At the r2SCAN level, TiPtEuTe5 (Pm) shows a ΔHf of -0.9 eV atom⁻¹.